First-principles data

## lanthanum monogermanide (LaGe) [Cmcm], (100)-oriented surface, 6.8-Å-thick slab
PBEsol results
work function φ: 3.51 eV

## MgTaNi2 [P4/mmm], (110) surface, 4.3 Å film
r²SCAN results
average nearest-neighbor distance: 2.429 Å
z_max − z_min of the slab's atomic positions: 2.219 Å
shortest interatomic distance d_min: 2.344 Å

## ordered Zr₀.₅Ti₀.₅Zn₂ [F4̄3m], Zn-site Ni, 1 out of 16
HSE06 results
ΔE_sub: -0.02 eV

## Ba1 S4 Ti1 (001) surface [C2/c], 11.1-Å-thick slab
r²SCAN results
E_vac − E_VBM: 5.45 eV

## Cu2 Hf1 S2 Se1 [C2/m]
PBEsol results
V/N: 19.2 A^3/atom

## In1 Ti3 (110) surface [Fm3̄m], 4.6-Å-thick slab
r²SCAN results
remark: doubtful: the cells may differ in a second way, such as a distortion that only some of them made, so their differences needn't come from the stated change
work function φ: 4.19 eV

## Pb4SnSTe4 [Cm], Sb substituting for Te (site 4 of 4), 1 in 12
vdW-DF2 results
ΔE_sub: 1.44 eV

## Au2 Ba1 Ca2 (100) surface [I4/mmm], 9.6-Å-thick slab
HSE06 results
remark: doubtful
density of electronic states g(E) within roughly 0.2 eV on either side of the Fermi level: 0.565 states/eV per atom

## Hf3 Sb1 [I4̄]
HSE06 results
theoretical band gap: 0.00 eV

## Ge3 Mg4 Sn1 Sr2 [C222], Sr-site Ba, 1 out of 6
v2-sregTM results
remark: doubtful
density of electronic states g(E) within roughly 0.4 eV on either side of the Fermi level: 0.197 states/eV per atom

## cation-ordered rock-salt trilithium niobate, Nb-site Fe, 1 out of 4
PBEsol results
M_tot per cell: 3 μ_B
maximum spin magnetic moment on a single atom: 2.125 μ_B

## Al1 Ba1 H1 Sn1, thin film exposing the (112̄0) face, roughly 11 angstroms thick, using the ordered phase's crystallographic axes, outermost hydrogen atoms replaced by fluorine
WC results
E_vac − E_VBM: 3.66 eV

## MgScPtCu [F-43m], neutral Cu vacancy, 32-atom cell, from the pure elements
r2SCAN+D3(BJ) results
defect formation enthalpy ΔH_f: 0.34 eV

## Ca1 Rh3 Sn2 [P6mm], Ca-site Ta, 1 out of 6
MS-PBEl results
density of electronic states g(E) within roughly 0.4 eV on either side of the Fermi level: 0.473 states/eV per atom

## O4 Sr2 Zr1 (010) surface [Pbam], 5.1-Å-thick slab
HSE06 results
E_vac − E_VBM: 4.94 eV

## Ag1 Co1 Cu1 (100) surface [C2/m], 11.9-Å-thick slab
HSEsol results
remark: doubtful: the cells may be in different spin or electronic states, so their differences needn't come from the stated change
maximum spin magnetic moment on a single atom: 2.058 μ_B

## Fe1 O2 Pt1, thin film exposing the (112̄0) face, roughly 8 angstroms thick, using the ordered phase's crystallographic axes, outermost iron atoms replaced by nickel
PBEsol results
density of electronic states g(E) within roughly 0.2 eV on either side of the Fermi level: 0.825 states/eV per atom
spin polarisation in the vicinity of the Fermi level: -45.65 %
maximum spin magnetic moment on a single atom: 1.284 μ_B

## In1 La3 Ru1, thin film exposing the (101̄0) face, roughly 13 angstroms thick, using the ordered phase's crystallographic axes, outermost lanthanum atoms replaced by lutetium
PBEsol results
work function φ: 3.20 eV

## Al1 La3 O1 [Pm3̄m], neutral H interstitial defect, 40-site supercell, all Δμ = 0 relative to the elemental phases
r²SCAN results
defect formation enthalpy ΔH_f: -0.24 eV

## Al2 Cu1 Sc3 [P4/mmm]
r²SCAN results
density of electronic states g(E) within roughly 0.4 eV on either side of the Fermi level: 0.614 states/eV per atom
shear modulus (VRH average): 48.74 GPa
Young's modulus (Voigt–Reuss–Hill average): 122.9 GPa
elastic stiffness c11: 131.5 GPa
elastic stiffness c12: 50.87 GPa
elastic stiffness c13: 74.68 GPa

## Ga3PSb2 [P3m1]
LDA results
density of electronic states g(E) within roughly 0.4 eV on either side of the Fermi level: 0.061 states/eV per atom

## Co3 Pd1 [P6₃/mmc]
HSE06 results
magnetic moment: 1.56 Bohr magnetons per atom

## Mn4 N3 Zn1 [P6₃/mmc]
PBEsol results
bulk modulus B_0: 225 GPa

## La1 Si1 Zn1 (110) surface [I4₁md], 4.5-Å-thick slab
HSE06 results
theoretical band gap: 0.00 eV

## Fe4 Mn1 [I4/mmm]
LDA results
density of electronic states g(E) within roughly 0.2 eV on either side of the Fermi level: 1.173 states/eV per atom
spin polarisation in the vicinity of the Fermi level: 39.26 %
maximum spin magnetic moment on a single atom: 2.132 μ_B

## Cd5HgS2Se4 [P3], Ag substituting for Cd (next to 1 S and 3 Se), 1 in 15
r²SCAN results
cell parameter a: 7.382 Å
c-axis length: 7.020 Å
mean distance between the dopant and its 4 nearest neighbours: 2.589 Å
change in cell volume per atom: -0.575 %

## Al1 V3 Zr2 [R3̄m], Al-site Zn, 1 out of 4
AM05 results
remark: doubtful: it includes the strain energy of another functional's geometry
ΔE_sub: 0.41 eV

## ordered Sn₀.₃Ge₀.₁Si₀.₆ [Cm], Sn-site Pb (site 1 of 3), 1 out of 9
GW (G0W0@r2SCAN) results
theoretical max. energy gap near E_F: 0.564 eV
theoretical energy separation between the highest filled and lowest empty states: 0.564 eV

## B2 CoGa [Pm-3m], Fe substituting for Co, 1 in 16
vdW-DF-cx results
density of electronic states g(E) within roughly 0.4 eV on either side of the Fermi level: 0.568 states/eV per atom

## Hg2ZnSTe2 [I-4m2], (100) surface, 4.3 Å film
HSEsol results
remark: doubtful: it includes the strain energy of another functional's geometry
surface formation energy: 0.19 J/m2

## K2Ag2ZrTe4 [C222]
HSE06 results
enthalpy of formation: -0.90 eV per atom

## Cu10 Mg1 Sr1 [Pmmm], neutral Cu self-interstitial, 24-site supercell, all Δμ = 0 relative to the elemental phases
r²SCAN results
remark: doubtful: a reported test of magnetic order or of stability may not show what is said of it
defect formation enthalpy ΔH_f: 0.19 eV